Simulation summary

Ca8P5Cl (space group I-4, #82)
functional: r2SCAN
mean on-site force constant Φ_ii of Ca: 78 N/m
mean on-site force constant Φ_ii of P: 97 N/m
mean on-site force constant Φ_ii of Cl: 35 N/m

GaDy (space group Cmcm, #63)
functional: r2SCAN
mean on-site force constant Φ_ii of Dy: 84 N/m
mean on-site force constant Φ_ii of Ga: 92 N/m

ZnBe2S3 (space group Fdd2)
functional: r2SCAN
mean on-site force constant Φ_ii of Zn: 131 N/m
mean on-site force constant Φ_ii of Be: 134 N/m
mean on-site force constant Φ_ii of S: 183 N/m

CrBaTeO6 (space group C2, #5)
functional: r2SCAN
mean on-site force constant Φ_ii of Ba: 83 N/m
mean on-site force constant Φ_ii of Cr: 432 N/m
mean on-site force constant Φ_ii of Te: 707 N/m
mean on-site force constant Φ_ii of O: 227 N/m

GdKP4O12 (space group C2/c, #15)
functional: r2SCAN
mean on-site force constant Φ_ii of K: 30 N/m
mean on-site force constant Φ_ii of Gd: 215 N/m
mean on-site force constant Φ_ii of P: 1034 N/m
mean on-site force constant Φ_ii of O: 387 N/m

ZrSr2O4 (space group Pbam, #55)
functional: r2SCAN
mean on-site force constant Φ_ii of Sr: 146 N/m
mean on-site force constant Φ_ii of Zr: 311 N/m
mean on-site force constant Φ_ii of O: 152 N/m

Ga2ZnTe3S (space group P1, #1)
functional: r2SCAN+rVV10
mean on-site force constant Φ_ii of Zn: 87 N/m
mean on-site force constant Φ_ii of Ga: 139 N/m
mean on-site force constant Φ_ii of Te: 119 N/m
mean on-site force constant Φ_ii of S: 129 N/m

BiNa3O3 (space group I-43m, #217)
functional: r2SCAN
mean on-site force constant Φ_ii of Na: 58 N/m
mean on-site force constant Φ_ii of Bi: 342 N/m
mean on-site force constant Φ_ii of O: 143 N/m

AgScS2O8 (space group C2/m, #12)
functional: r2SCAN
mean on-site force constant Φ_ii of Ag: 45 N/m
mean on-site force constant Φ_ii of Sc: 258 N/m
mean on-site force constant Φ_ii of S: 1222 N/m
mean on-site force constant Φ_ii of O: 364 N/m

IrCa3SrO6 (space group C2, #5)
functional: r2SCAN
mean on-site force constant Φ_ii of Sr: 135 N/m
mean on-site force constant Φ_ii of Ca: 123 N/m
mean on-site force constant Φ_ii of Ir: 625 N/m
mean on-site force constant Φ_ii of O: 154 N/m

NaCl·2H2O (space group P21/c, #14)
functional: r2SCAN+rVV10
mean on-site force constant Φ_ii of Na: 57 N/m
mean on-site force constant Φ_ii of O: 558 N/m
mean on-site force constant Φ_ii of H: 272 N/m
mean on-site force constant Φ_ii of Cl: 45 N/m

FeLa4OS6 (space group Cm, #8)
functional: r2SCAN
mean on-site force constant Φ_ii of La: 122 N/m
mean on-site force constant Φ_ii of Fe: 165 N/m
mean on-site force constant Φ_ii of O: 114 N/m
mean on-site force constant Φ_ii of S: 96 N/m